First-principles data

orthorhombic RbKMnO₄ in #62 | r2SCAN+U | Curie temperature 3.3 K | mean field temperature 5.4 K | Curie Weiss temperature 5.4 K | magnon bandwidth 7.6 meV | spin wave stiffness 6.0 meV Å² | exchange stiffness 0.02 pJ/m
orthorhombic SrCaZnGa in #38 | DFT (r2SCAN) | formation energy -0.3 eV/atom
orthorhombic Ba₃AgF₇ in #63 | r2SCAN + SOC | valence spin splitting 0.00 meV | valence spin splitting coefficient α 0.00 eV Å | conduction spin splitting 0.00 meV | conduction spin splitting coefficient α 0.00 eV Å
Li7Sn2 in Cmmm | DFT (r2SCAN) | plasma frequency 2.49 eV | rms Fermi velocity 5.43 ×10⁵ m/s | resistivity times mean free path 48.7 ×10⁻¹⁶ Ω m² | lowest plasma frequency 1.21 eV | highest plasma frequency 3.49 eV | resistivity times mean free path along best axis 28.5 ×10⁻¹⁶ Ω m²